First-principles data

compound; symmetry; theory; remark; mixing enthalpy with respect to Pmmn IrNi and Pmmn IrCu [meV/atom]
Ir4Cu3Ni; Fmm2; TM; doubtful: it includes the strain energy of another functional's geometry; 8.145
Ir2CuNi; Pmm2; PET-OMat-S (machine-learned potential); -; 15.37